Computed values

Task: estimate the r²SCAN+rVV10 result for substitutional rhodium on the selenium site in beta-InSe (space group P6₃/mmc) (1 out of 16) (remark: doubtful).
Answer: substitution energy 3.23 eV

Task: estimate the r²SCAN result for substitutional bismuth on the silver site (3-fold site) in trigonal Ag₅Pb₂O₆ (space group P3̄1m) (1 out of 10).
Answer: substitution energy -0.34 eV

Task: estimate the GGA-PBEsol result for substitutional antimony on the sulfur site (next to 1 As and 3 Bi) in orthorhombic Bi₃AsS₆ (space group Cmc2₁) (1 out of 24) (remark: doubtful).
Answer: substitution energy 1.80 eV

Q: What does HSE give for substitutional lead on the aluminum site in rhombohedral Nb₃Mo₃PtAl (space group R3) (1 out of 4)?
A: The substitution energy is 1.82 eV.

Q: What does SevenNet-l3i5 (machine-learned potential) give for substitutional gallium on the boron site in tetragonal Ni₂B (space group I4/mcm) (1 out of 8)?
A: The substitution energy is 1.21 eV.

Q: What does r²SCAN give for substitutional antimony on the hafnium site in rhombohedral CaLa₂HfO₆ (space group R3) (1 out of 4)?
A: The substitution energy is 7.84 eV.

Task: estimate the LDA result for substitutional phosphorus on the antimony site in a sheet of SbBO₃ (1 out of 6) (remark: doubtful: it includes the strain energy of another functional's geometry).
Answer: substitution energy -0.48 eV

Task: estimate the BEEF-vdW result for Ni substituting for Al (12-fold site) in NpAl4 (space group C2/c) (1 in 24) (remark: not the ground state; doubtful: it includes the strain energy of another functional's geometry).
Answer: substitution energy 0.56 eV

Q: What does r²SCAN+rVV10 give for substitutional iron on the copper site in tetragonal Ru₂NiCu (space group P4/mmm) (1 out of 9) (remark: doubtful: the cells may be in different spin or electronic states, so their differences needn't come from the stated change)?
A: The substitution energy is -0.55 eV.

Task: estimate the PET-OMat-S (machine-learned potential) result for substitutional tantalum on the titanium site (site 2 of 2) in rhombohedral Ti₃CrC₄ (space group R3̄m) (1 out of 12).
Answer: substitution energy 0.05 eV

Task: estimate the GGA-PBEsol result for substitutional hafnium on the titanium site in cubic Ti₃Ni (space group Pm3̄n) (1 out of 24).
Answer: substitution energy 0.31 eV

Task: estimate the GGA-PBEsol result for Pd substituting for Sn in Ruddlesden-Popper Ba2SnO4 (space group I4/mmm) (1 in 5) (remark: doubtful: two programs disagree under PBEsol).
Answer: substitution energy 3.93 eV